Calculated properties

Crystal; Symmetry; System; Functional; Result; observed
CdY2PbO6; R3; -; PBEsol; "lowest Γ-point phonon frequency excluding acoustic modes (imaginary reported as negative) 99.51 1/cm; orientationally averaged electronic relative permittivity ε_r,∞ 5.246; static refractive index n(0) averaged over directions 2.290"; -
Sn2TiS2Se4; P3m1; -; r²SCAN+D3(BJ); lowest Γ-point phonon frequency excluding acoustic modes (imaginary reported as negative) 19.60 1/cm; -
Na2AgPO4; I-42m; -; PBEsol; "lowest Γ-point phonon frequency excluding acoustic modes (imaginary reported as negative) 58.18 1/cm; orientationally averaged electronic relative permittivity ε_r,∞ 2.979; static refractive index n(0) averaged over directions 1.726; double refraction (n_e − n_o) -0.149"; -
LaCaPtAl; R3m; -; PBEsol; lowest Γ-point phonon frequency excluding acoustic modes (imaginary reported as negative) 78.92 1/cm; -
VWS3Se; P3m1; fixed TaWS3Se cell; r²SCAN+D3(BJ); lowest Γ-point phonon frequency excluding acoustic modes (imaginary reported as negative) 23.58 1/cm; -
Al2O3; P63/mmc; at 12 GPa; r2SCAN; "lowest Γ-point phonon frequency excluding acoustic modes (imaginary reported as negative) 160.3 1/cm; average κ_L at room temperature 26.86 W/(m K); basal-plane (⊥ c) lattice thermal conductivity at room temperature 26.51 W/(m K); κ_L along the c axis at room temperature 27.59 W/(m K); direction-averaged lattice contribution to the thermal conductivity at room temperature with every element isotopically pure 26.89 W/(m K)"; "Al2O3 (corundum, R-3c) at ambient pressure: thermal conductivity 0.3 W/(cm K) (in the basal plane, 298 K); Al2O3 (phase not stated) at ambient pressure: thermal conductivity 0.35 W/(cm K) (along c, 298 K); Al2O3 (sapphire (α), R-3c) at ambient pressure: thermal conductivity 30 W/(m K) (300 K)"
InAgSSe; R-3m; -; r2SCAN; lowest Γ-point phonon frequency excluding acoustic modes (imaginary reported as negative) 33.95 1/cm; -
KClF6; R-3; uniaxial strain ε = +1.5% along [11-20]; PBEsol; "lowest Γ-point phonon frequency excluding acoustic modes (imaginary reported as negative) 35.99 1/cm; orientationally averaged electronic relative permittivity ε_r,∞ 2.435; static refractive index n(0) averaged over directions 1.560"; -